Computed values

We ran LAK ΔSCF on r²SCAN geometries on a Zn atom (neighbours O at 2.02, 2.07, 2.08, 2.13, 2.19 and 2.33 Å; nearest metal Ga at 2.87 Å) in amorphous In-Ga-Zn oxide (In:Ga:Zn = 1:3:2) (defect-free, quenched sample 2) (remark: not checked against measurements; a learned potential made the glass) and found that its core-level Zn 2p binding-energy shift (relative to its element's mean in the defect-free film) is -0.43 eV. When the cyclic adsorbate cyclo[CCCCHCHCH] on an Ir(111) slab is calculated with rev-vdW-DF2 (remark: this method missed its lab check), the formation energy (against CH4(g) and H2(g)) is 7.03 eV.